{"compound": "AlSb (aluminum antimonide)", "space_group": "F-43m, #216", "system": "Sb primary knock-on atom (PKA), PKA bonded to 4 Al, 144-atom supercell, T = 0 K, recoil about 3° off [-1-1-1] and 3° from the direction to a bonded neighbor, impact parameter 0.1 Å with the Al atom 2.7 Å ahead", "method": "r²SCAN molecular dynamics", "highest kinetic energy reached by any atom except the primary knock-on atom after a recoil of 6.91 eV [eV]": 2.7, "highest kinetic energy reached by any atom except the primary knock-on atom after a recoil of 8.29 eV [eV]": 3.4, "highest kinetic energy reached by any atom except the primary knock-on atom after a recoil of 9.09 eV [eV]": 3.8, "highest kinetic energy reached by any atom except the primary knock-on atom after a recoil of 9.95 eV [eV]": 4.2, "highest kinetic energy reached by any atom except the primary knock-on atom after a recoil of 10.9 eV [eV]": 4.7, "highest kinetic energy reached by any atom except the primary knock-on atom after a recoil of 11.9 eV [eV]": 5.2}